First-principles data

formula & case & method & remark & valence band edge Ev of WS2 referenced to the vacuum level beneath the polar layer [eV] & conduction band offset ΔEc (WS2 minus polar layer) [eV] & WS2 CB edge vs. vacuum below the polar layer [eV] \\
\hline
bilayer heterojunction with a WS2 top layer and a polar CuBiP2S6 bottom layer & 2×2 on 1×1 supercell, polar layer strained to match, polarization pointing away from WS2, which sits on the Cu-free side & HSE06 on r²SCAN+rVV10 geometries & not checked against measurements & -5.800 & 0.158 & -3.507 \\